Zn2SnPbSb4 (I-4)
functional: N12
cell volume per atom: 32.1 Å³ per atom

TaIrGe (P-6m2, #187)
functional: optB88-vdW
cell volume per atom: 15.8 Å³ per atom